Calculated properties

Compound, System, Method, Remark, Unrelaxed removal energy of neutral HfCl (all atoms fixed) [eV]
"chlorinated monoclinic HfO2(-111), with 2.3 terminal Cl and 6.9 bridging Cl per nm²", "recoil ejection of HfCl from the surface, kick along the outward normal to the group HfCl as a whole with ligands that it shared with its neighbours, which has 4 Hf-O, 2 Hf-Cl and 2 Cl-Hf bonds to the surface and whose Hf lies 2.16 Å below the highest atom, 1.31 nm² cell at 0 K", RPBE on r2SCAN geometries, not checked against measurements, 16.14